GGA-PBE predicts that CdMnSSe in P3m1, #156 (FM ordering) has a maximum spin magnetic moment on a single atom of 4.321 Bohr magnetons, a G_VRH of 15.26 GPa, a modulus of elasticity (Hill average) of 41.65 GPa, an elastic constant C11 of 72.03 GPa, an elastic constant C12 of 42.57 GPa and an elastic constant C13 of 37.29 GPa.